{"compound": "BaSnGeSbAs", "space_group": "P42", "system": "temperature: 300", "method": "PBEsol", "relative contribution of four-phonon processes to the scattering of heat-carrying modes at room temperature, from the Boltzmann transport equation with the PBEsol functional [%]": 26.0, "phonon mean free path at 50% cumulative lattice thermal conductivity at room temperature (BTE, PBEsol) [nm]": 10.2}